a 4-atom Sn cluster on bare wurtzite ZnO(10-10), lowest flat-lying form by r2SCAN+rVV10 -> shortest Sn-Sn distance within the cluster 2.86 Å, shortest distance to a surface O atom 2.20 Å, net Bader charge on the cluster 1.17 e, net Hirshfeld spin moment on the cluster 0.0 μB, adhesion energy against the free cluster frozen in this shape (positive if bound) 5.66 eV
Sn_5 cluster on the clean TiC(100) surface, most favorable lying-down configuration by r2SCAN+rVV10 -> shortest Sn-Sn distance within the cluster 2.97 Å, shortest distance to a surface C atom 2.22 Å, net Bader charge on the cluster 1.04 e, net Hirshfeld spin moment on the cluster 0.0 μB, adhesion energy against the free cluster frozen in this shape (positive if bound) 10.07 eV
Sn5 cluster on freestanding monolayer MoS<sub>2</sub> with one in 16 top S atoms missing, most favorable stacked or standing-up configuration by r2SCAN+rVV10 -> shortest Sn-Sn distance within the cluster 2.84 Å, shortest distance to a surface S atom 2.63 Å, net Bader charge on the cluster 1.10 e, net Hirshfeld spin moment on the cluster 0.0 μB, adhesion energy against the free cluster frozen in this shape (positive if bound) 4.88 eV
cluster of 4 Sn atoms on a single layer of 1T-PtSe<sub>2</sub>, most favorable stacked or standing-up configuration by r2SCAN+rVV10 (remark: the program warned about an electronic state) -> shortest Sn-Sn distance within the cluster 2.87 Å, shortest distance to a surface Se atom 2.97 Å, net Bader charge on the cluster 1.00 e, net Hirshfeld spin moment on the cluster 0.3 μB, adhesion energy against the free cluster frozen in this shape (positive if bound) 2.25 eV
3-atom Sn cluster on the clean buckled-dimer Ge(100)-p(2×2) surface, most favorable stacked or standing-up configuration by r2SCAN+rVV10 -> shortest Sn-Sn distance within the cluster 2.81 Å, shortest distance to a surface Ge atom 2.63 Å, net Bader charge on the cluster 0.40 e, net Hirshfeld spin moment on the cluster 0.0 μB, adhesion energy against the free cluster frozen in this shape (positive if bound) 3.34 eV
3-atom Sn cluster on the β-Si<sub>3</sub>N<sub>4</sub>(10-10) surface terminated by 4.5 NH<sub>2</sub> and 4.5 NH per nm², most favorable lying-down configuration by r2SCAN+rVV10 -> shortest Sn-Sn distance within the cluster 2.66 Å, shortest distance to a surface N atom 2.37 Å, net Bader charge on the cluster -0.06 e, net Hirshfeld spin moment on the cluster 0.0 μB, adhesion energy against the free cluster frozen in this shape (positive if bound) 1.42 eV
a 5-atom Sn cluster on Si(100)-(2×1), with one H on each dimer atom, lowest heaped or upright form by r2SCAN+rVV10 -> shortest Sn-Sn distance within the cluster 2.82 Å, shortest distance to a surface H atom 2.41 Å, net Bader charge on the cluster 0.13 e, net Hirshfeld spin moment on the cluster 0.0 μB, adhesion energy against the free cluster frozen in this shape (positive if bound) 0.60 eV
3-atom Sn cluster on the Ag(111) surface, most favorable lying-down configuration by r2SCAN+rVV10 -> shortest Sn-Sn distance within the cluster 3.03 Å, shortest distance to a surface Ag atom 2.81 Å, net Bader charge on the cluster 0.47 e, net Hirshfeld spin moment on the cluster 0.0 μB, adhesion energy against the free cluster frozen in this shape (positive if bound) 5.20 eV